Simulation summary

| Crystal | Theory | Remark | ΔE relative to P3221 [meV per atom] |
|---|---|---|---|
| alpha-cristobalite silica | PBE+D3 | doubtful: it includes the strain energy of another functional's geometry | 26.70 |